DFT results

With RPBE, we obtain for pseudomorphic 2 ML Ni/Cu(100) (remark: the added element's arrangement is assumed) an E_vac − E_F of 4.69 eV.